Calculated properties

| Compound | Symmetry | System | Functional | Magnetic moment [Bohr magnetons per atom] |
|---|---|---|---|---|
| Nb1 O8 Ta1 V2 | Pm, no. 6 | spins alternating (010) planes | vdW-DF-C09 | 0.00 |